First-principles data

At the r2SCAN meta-GGA level, ScMg2CSb (P4/mmm) shows a shortest Mg–C bond length of 2.20 Å, a shortest Sc–C bond length of 2.29 Å and a shortest Sc–Sb bond length of 3.11 Å.

According to r2SCAN+rVV10, CaCrC (P4/nmm) has a shortest Cr–C bond length of 2.06 Å and a shortest Ca–C bond length of 2.73 Å.